Calculated properties

Calculations on 4H-SiC (space group P6₃mc) in which Al replaces 6.25% of the Si atoms (3.0×10²¹ cm⁻³) (ordered array of neutral impurities on hexagonal (h) sites, 4 nearest-neighbor C, pure host's r2SCAN lattice, local symmetry 3m, spin-orbit coupling neglected) with TASK on r2SCAN geometries (remark: the same calculation in HSE06 missed its lab check; another form is close in energy, and other methods may prefer it; the mass is rough, as the band is strongly mixed) yield a hole optical effective mass of 1.32 m0 and a bare plasma frequency ω_p of 1.78 eV.
Calculations on 2H-stacked MoSe₂ (P63/mmc) in which tantalum substitutes for 2% of the molybdenum atoms (impurity density 3.2×10²⁰ cm⁻³) (layered bulk, neutral dopants in a periodic supercell, undoped r2SCAN+rVV10 lattice parameters, without SOC) with r2SCAN on r2SCAN+rVV10 geometries (remark: the same calculation in HSE06 missed its lab check) yield a hole optical effective mass of 0.998 m0 and a bare plasma frequency ω_p of 0.668 eV.
Calculations on cubic SiC (3C, F-43m) doped with 4.5×10²⁰ cm⁻³ B (0.926% of the Si sites) (periodically repeated neutral dopants, lattice constants fixed at the undoped r2SCAN values, no SOC) with LAK on r2SCAN geometries (remark: the same calculation in HSE06 missed its lab check) yield a hole optical effective mass of 0.712 m0 and a bare plasma frequency ω_p of 0.931 eV.
Calculations on 3C-SiC (F-43m) with B on 3.7% of the Si sites (1.8×10²¹ cm⁻³) (periodic array of neutral dopants, at the undoped r2SCAN lattice, no spin-orbit coupling) with r2SCAN meta-GGA (remark: the same calculation in HSE06 missed its lab check) yield a hole optical effective mass of 0.717 m0 and a bare plasma frequency ω_p of 1.86 eV.
With TASK on r2SCAN geometries, we obtain for 4H-SiC (P63mc) with Ga on 2.78% of the Si sites (1.3×10²¹ cm⁻³) (periodic array of neutral dopants, site beside 4 C (hexagonal), at the undoped r2SCAN lattice, site symmetry 3m, no spin-orbit coupling) (remark: the same calculation in HSE06 missed its lab check; another form is close in energy, and other methods may prefer it; the mass is rough, as the band is strongly mixed) a hole optical effective mass of 1.08 m0 and a bare plasma frequency ω_p of 1.31 eV.
Calculations on SiGe (F-43m) with Ga on 3.7% of the Ge sites (8.7×10²⁰ cm⁻³) (ordered alloy, periodic array of neutral dopants, at the undoped r2SCAN lattice, no spin-orbit coupling) with TASK on r2SCAN geometries (remark: the same calculation in HSE06 missed its lab check) yield a hole optical effective mass of 0.301 m0 and a bare plasma frequency ω_p of 1.99 eV.
Calculations on Si3Ge (P-4m2) with In on 4.17% of the Si sites (1.5×10²¹ cm⁻³) (ordered alloy, periodic array of neutral dopants, site beside 2 Si and 2 Ge, at the undoped r2SCAN lattice, site symmetry mm2, no spin-orbit coupling) with HSE06 on r2SCAN geometries (remark: this method missed its lab check; another form is close in energy, and other methods may prefer it; the mass is rough, as the band is strongly mixed) yield a hole optical effective mass of 0.375 m0 and a bare plasma frequency ω_p of 2.35 eV.
With TASK on r2SCAN geometries, we obtain for cubic SiC (3C, F-43m) with 3.12% of the silicon atoms replaced by aluminum (1.5×10²¹ cm⁻³) (periodically repeated neutral dopants, lattice constants fixed at the undoped r2SCAN values, no SOC) (remark: the same calculation in HSE06 missed its lab check) a hole optical effective mass of 0.713 m0 and a bare plasma frequency ω_p of 1.71 eV.
With LAK on r2SCAN geometries, we obtain for Si3Ge (P-4m2) with Ga on 4.17% of the Si sites (1.5×10²¹ cm⁻³) (ordered alloy, periodic array of neutral dopants, site beside 2 Si and 2 Ge, at the undoped r2SCAN lattice, site symmetry mm2, no spin-orbit coupling) (remark: the same calculation in HSE06 missed its lab check; another form is close in energy, and other methods may prefer it) a hole optical effective mass of 0.384 m0 and a bare plasma frequency ω_p of 2.33 eV.
Calculations on 2H-stacked MoS₂ (P63/mmc) in which vanadium substitutes for 2% of the molybdenum atoms (impurity density 3.7×10²⁰ cm⁻³) (layered bulk, neutral dopants in a periodic supercell, undoped r2SCAN+rVV10 lattice parameters, without SOC) with LAK on r2SCAN+rVV10 geometries (remark: the same calculation in HSE06 missed its lab check) yield a hole optical effective mass of 0.801 m0 and a bare plasma frequency ω_p of 0.797 eV.
Calculations on SiGe (F-43m) with In on 0.926% of the Si sites (2.2×10²⁰ cm⁻³) (ordered alloy, periodic array of neutral dopants, at the undoped r2SCAN lattice, no spin-orbit coupling) with r2SCAN meta-GGA (remark: the same calculation in HSE06 missed its lab check) yield a hole optical effective mass of 0.302 m0 and a bare plasma frequency ω_p of 0.995 eV.
Calculations on Si3Ge (P-4m2) with B on 2.08% of the Si sites (7.5×10²⁰ cm⁻³) (ordered alloy, periodic array of neutral dopants, site beside 4 Si, at the undoped r2SCAN lattice, site symmetry -42m, no spin-orbit coupling) with r2SCAN meta-GGA (remark: the same calculation in HSE06 missed its lab check; another form is close in energy, and other methods may prefer it) yield a hole optical effective mass of 0.345 m0 and a bare plasma frequency ω_p of 1.73 eV.